Computed values

## bare Ge(100), with buckled dimers (p(2×2)), reaction H2 → H* + H* (dissociative adsorption), periodic surface cell, 1.28 nm²
r2SCAN+rVV10 results
distance between H and Ge at the transition state, the shorter of two bonds the reaction forms: 1.82 Å
TS bond distance H-Ge, longer of the two bonds formed in the reaction: 1.83 Å
d(H–H) at the TS (bond cleaved): 1.06 Å
lower bound on the imaginary vibrational wavenumber of the transition state: 1025 cm⁻¹